Calculated properties

DFT (PBE) run on rhombohedral W₇Co₆ [R3̄m, no. 166] finished: net moment = 0.00 μB per atom
DFT (r2SCAN) run on orthorhombic BaSrHf₂O₆ [Pmc2₁, no. 26] finished: net moment = 0.00 μB per atom